Within r2SCAN+U, SrMg4Fe3P16O48 (space group No. 2) is found to have a volumetric mass density of 2.99 g/cm^3 and a formation energy ΔE_cp relative to the most competing phases of 21 meV atom⁻¹. Within r²SCAN, Pt2Ga (space group No. 51) is found to have a volumetric mass density of 17.06 g/cm^3, a formation energy ΔE_cp relative to the most competing phases of -9 meV atom⁻¹, a cohesive energy per atom of 5.31 eV atom⁻¹ and a density of states at the Fermi level of 0.15 per eV per atom.